Compound & Case & Theory & Remark & pre-reaction adsorption energy, negative when bound [eV] & Overall reaction energy, from separated reactants to separated products [eV] & ΔE_rxn from the separated reactants to the separated products, at the most favourable site found [eV] & Energy of the adsorbed products relative to the separated reactants, before desorption [eV] & Desorption energy of the gaseous product [eV] \\
\hline
amorphous SiO2 with 4.1 OH per nm² & reaction O-H* + SiH4 → O-SiH3* + H2 (first ligand exchange), 1.45 nm² cell & r2SCAN+rVV10 & not checked against measurements; one patch of a glass that a learned potential made & -0.33 & -0.83 & -0.98 & -0.86 & 0.03 \\